Computed values

| formula | symmetry | functional | remark | formation energy per atom [eV/atom] |
|---|---|---|---|---|
| Ge<sub>2</sub>Bi<sub>3</sub>SbTe<sub>8</sub> | Pm | rev-vdW-DF2 | - | -0.17 |
| Sc4Zr3O12 | R-3 | DFT (LDA) | doubtful: it includes the strain energy of another functional's geometry | -3.78 |